CaBe2Ge2-type Pd2SrSb2; PBEsol (remark: doubtful: it includes the strain energy of another functional's geometry); formation energy: -0.79 eV/atom
Ru2YSi2 (space group I4/mmm, No. 139); vdW-DF2 (remark: doubtful: it includes the strain energy of another functional's geometry); formation energy: -0.67 eV/atom
Hf2LaNaO6 (space group P4/mmm, No. 123); PBEsol; formation energy: -3.36 eV/atom
AlGaPSb (space group Pmm2, No. 25); PET-OMAD-S (machine-learned potential); formation energy: -0.24 eV/atom
Al6Cu4CoIr (space group P2/m, No. 10); LDA (remark: doubtful: it includes the strain energy of another functional's geometry); formation energy: -0.29 eV/atom
Y5Si3C (space group P6_3/mcm, No. 193); PET-MAD-S 1.6 (machine-learned potential); formation energy: -0.75 eV/atom
Sn3HfO8 (space group P2/m, No. 10); SCAN (remark: doubtful: it includes the strain energy of another functional's geometry); formation energy: -2.37 eV/atom
Sc3AlB2N6 (space group Amm2); r2SCAN+rVV10 (remark: doubtful: it includes the strain energy of another functional's geometry); formation energy: -0.90 eV/atom
InSc2N3 (space group C2/m, No. 12), C2/m atomic arrangement with 44% mixed pairs; SevenNet-l3i5 (machine-learned potential); formation energy: -1.19 eV/atom
ZrHf2O6 (space group I4/mmm, No. 139); PBE (remark: doubtful: it includes the strain energy of another functional's geometry); formation energy: -3.37 eV/atom
ScYAlN3 (space group I4mm); LDA (remark: doubtful: it includes the strain energy of another functional's geometry); formation energy: -1.98 eV/atom
GaAlNAs (space group Pc, No. 7); PET-MAD-S 1.6 (machine-learned potential); formation energy: -0.43 eV/atom
NaCuInS3 (space group Imm2); r2SCAN (remark: doubtful: it includes the strain energy of another functional's geometry); formation energy: -0.53 eV/atom
PbNi2Co2Ge (space group P3m1, No. 156); LDA; formation energy: 0.12 eV/atom
ordered Ta0.2Nb0.8N (space group Amm2, No. 38); PET-OMat-S (machine-learned potential); formation energy: -1.16 eV/atom
Ta2Si2CGe3 (space group Cmm2, No. 35); PET-MAD-S 1.6 (machine-learned potential); formation energy: 0.27 eV/atom
SnSSe (space group P3m1); LDA (remark: doubtful: it includes the strain energy of another functional's geometry); formation energy: -0.39 eV/atom
IrEuGe3 (space group I4mm, No. 107); PET-OMat-S (machine-learned potential); formation energy: -0.59 eV/atom
Sn2SiC3 (space group Cm); PET-OMat-S (machine-learned potential); formation energy: 0.48 eV/atom
HfGeSi2O8 (space group Immm); AM05 (remark: doubtful: it includes the strain energy of another functional's geometry); formation energy: -2.48 eV/atom
MgLi (space group P-6m2, No. 187); PBE+D3(BJ); formation energy: -0.05 eV/atom
SnSc2BaO6 (space group P4/mmm, No. 123); PBEsol; formation energy: -2.43 eV/atom
InGaB2N4 (space group P4/mmm, No. 123); PET-MAD-S 1.6 (machine-learned potential); formation energy: 0.81 eV/atom
VSiC2 (space group Pm, No. 6); PET-OMat-S (machine-learned potential); formation energy: 0.07 eV/atom
AlNbCSi (space group R3m); r2SCAN; formation energy: -0.23 eV/atom
AlFeLa2O6 (space group P4/mmm, No. 123); WC (remark: doubtful: it includes the strain energy of another functional's geometry); formation energy: -3.11 eV/atom
Ta2Ti2CN (space group Pm); MS2 (remark: doubtful: it includes the strain energy of another functional's geometry); formation energy: -0.89 eV/atom
RuNa4O4 (space group I4/m, No. 87); revPBE (remark: doubtful: it includes the strain energy of another functional's geometry); formation energy: -1.19 eV/atom
In4B4As3P5 (space group Pmm2, No. 25); PBE+D3; formation energy: 0.09 eV/atom
Ru2CrTaN4 (space group P3m1, No. 156); SevenNet-l3i5 (machine-learned potential); formation energy: -0.06 eV/atom
Ba2In2O5 (space group Ima2); PBEsol; formation energy: -2.13 eV/atom
CaGa2P2 (space group P63/mmc); PBE; formation energy: -0.69 eV/atom